Calculated properties

## cubic In3SeS3 (I-43m, cubic)
r2SCAN results
energy of formation: -0.67 eV per atom

## tetragonal In5Ba2Ge3 (P-4m2, tetragonal)
r2SCAN results
energy of formation: -0.40 eV per atom